Crystal  Symmetry  Case  Method  Remark  Result
wurtzite AlN  P63mc  interstitial N, charge +2, spin 1/2, about C1 symmetry, nucleus: Al with 4 N at 1.86 to 1.90 Å, 4.46 Å from the atom with the most spin  HSE  the isotropic part lacks core polarization  principal ²⁷Al hyperfine value (smallest in size) 4.38 MHz; principal ²⁷Al hyperfine value (middle in size) 4.44 MHz; principal ²⁷Al hyperfine value (largest in size) 7.02 MHz
reaction TaF5(g) + 5 AlCl3(g) + 5/2 H2(g) → Ta(s) + 5 AlCl2F(g) + 5 HCl(g)  -  -  optB88-vdW//rev-vdW-DF2  this method missed its lab check, putting depositions too far uphill  electronic reaction energy 4.40 eV; reaction free energy with each gas at 1 bar (200 °C) 3.11 eV; reaction free energy with each gas at 1 bar (300 °C) 2.84 eV; reaction free energy with each gas at 1 bar (400 °C) 2.57 eV
rutile (O2Ti)  -  Al dopant on a Ti site paired with an O vacancy (AlTi–VO), charge 0, spin 1/2, about C1 symmetry, nucleus: Al with 5 O at 1.76 to 1.95 Å, part of the defect, 2.87 Å from the atom with the most spin  r²SCAN on HSE06 geometries  the isotropic part lacks core polarization  isotropic ²⁷Al hyperfine coupling a 14.6 MHz; axial ²⁷Al hyperfine coupling b (A∥ = a + 2b) 0.37 MHz
trilayer MoSe2/MoSe2/WSe2 (AbA/BaB/AbA, bottom layer first)  -  sites labeled bottom to top, uppercase for anions and lowercase for cations, strained to the same lattice parameter  r²SCAN+rVV10  not checked against measurements  share of the conduction band minimum on layer 2 from the bottom 54 %; share of the conduction band minimum on layer 3 from the bottom 8 %